First-principles data

Formula  Symmetry  Case  Functional  Result
Pb4MgS4Se  C2/m, no. 12  (100) slab, 11.8 Å film  r2SCAN  surface energy 0.4 J/m2
WPt5  Cmmm  (100) surface, 3.9 Å film  HISS  calculated band gap 0.0 eV